Calculated properties

Crystal  Space group  Case  Functional  Remark  Result
Mo₂CrRuN₄  P3̄m1  -  mBEEF  -  average DOS within approximately ±0.4 eV of the Fermi level 0.660 states/eV per atom
NbMoSeTe₃  P3m1  Nb-site vanadium, on 1 of 4 sublattice sites  PBEsol+DMFT  -  largest screened d-shell local moment in the paramagnetic phase 1.324 μ_B; maximum short-time (τ = 0) d-shell moment 2.189 μ_B
ZrIr  P2₁/m  neutral antisite Zr on the Ir sublattice (ZrIr) (14-fold site), 32-atom host supercell, Ir-rich regime  PET-OMAD-S (machine-learned potential)  -  defect formation energy 3.96 eV
UFeC₂  P4/nmm  U-site Lu (LuU), on 1 of 8 sublattice sites  LDA+SOC  -  average DOS within approximately ±0.4 eV of the Fermi level 1.188 states/eV per atom
Sc5SiS4  I4/m  (110) surface, 11.6 Å film  DFT-LDA  -  workfunction 3.07 eV
CoAuSn₂  P3̄m1  Co-site Fe (FeCo), on 1 of 9 sublattice sites  GGA-PBEsol  -  average DOS within approximately ±0.4 eV of the Fermi level 0.617 states/eV per atom; spin polarisation of the electronic states near the Fermi level -5.79 %; maximum local spin moment 1.516 μ_B
Y₂CoAl  P4/mmm  -  GGA-PBEsol  -  a 3.396 angstrom; c-axis lattice parameter 7.112 angstrom
Zr₆NO₂  Pnnm  (0 0 1) surface, 9.7 Å thick film  GGA-PBEsol  -  γ_surf 1.91 J/m²
Zr₃AlC₂ MAX phase  -  Zr-site Ca (CaZr) (6-fold site), on 1 of 18 sublattice sites  r²SCAN  -  average DOS within approximately ±0.4 eV of the Fermi level 0.292 states/eV per atom
Li2CaHfF8  I-4  neutral H interstitial, 24-atom cell  DFT-LDA  -  net spin magnetic moment per cell 1 μ_B
zinc tungsten oxide (ZnWO₄)  P2/c  Zn-site Sc (ScZn), on 1 of 4 sublattice sites  r2SCAN+D3(BJ)  -  substitution energy E_sub -4.21 eV
Pb2CdSeTe2  P3m1  (11-20) surface, 6.6 Å film  BLYP  -  calculated smallest valence-to-conduction band gap at the same k-point 0.822 eV
ordered Cd₀.₅Hg₀.₅S₀.₇₅Se₀.₂₅  Pm  Se-site I (ISe), on 1 of 4 sublattice sites  GGA-PBEsol  doubtful  substitution energy E_sub 0.20 eV
Rb₂TeSe₂  Cmc2₁  -  DFT-LDA  -  direction-averaged hole mass mh (harmonic mean) 1.117 mₑ
tetragonal Cu₃AsS₄  -  As-site Mn (MnAs), on 1 of 5 sublattice sites  r²SCAN  -  substitution energy E_sub -1.71 eV
GaAl₂N₂As  P1  neutral antisite Al on the As sublattice (AlAs) (site 2 of 2), supercell of 24 atoms  optB88-vdW  -  average DOS within approximately ±0.4 eV of the Fermi level 0.116 states/eV per atom
ScMnGe  P4/nmm  (001) surface, 6.7 Å film  optB86b-vdW  -  workfunction 3.32 eV
MgHg₂Se₂S  P1  -  HSE  -  direction-averaged hole mass mh (harmonic mean) 0.250 mₑ; MgHg₂S₃–MgHg₂Se₃ mixing energy (Cm endmembers as reference) 0.538 meV per atom
Ta₄MoS₃Se₇  Cm  -  DFT-LDA  -  average DOS within approximately ±0.4 eV of the Fermi level 0.560 states/eV per atom
SrClBr  Pm  neutral missing Br atom (VBr) (3-fold site), supercell of 24 atoms  WC  doubtful: a missing or small moment may come from starting with too little spin, or none  net spin magnetic moment per cell 0.000 μ_B; maximum local spin moment 0.000 μ_B
HfNb₂P  Cmcm  -  r²SCAN  -  a 3.510 angstrom; unit cell dimension b 9.908 angstrom; c-axis lattice parameter 8.015 angstrom; ρ 9.418 g/cm^3; mean nearest-neighbour (NN) spacing 2.593 angstrom; minimum nearest-neighbour distance 2.545 angstrom
D022 vanadium trialuminide  -  Al-site Rh (Rh(Al)) (site 2 of 2), on 1 of 27 sublattice sites  r²SCAN  -  average DOS within approximately ±0.4 eV of the Fermi level 0.459 states/eV per atom
BaTa4O6  P4/mmm  K substituting for Ba, 1 in 4  vdW-DF2  -  average DOS within approximately ±0.4 eV of the Fermi level 0.209 states/eV per atom
Si₄CGe₃  P3m1  -  HSE  -  calculated E_gap 0.00 eV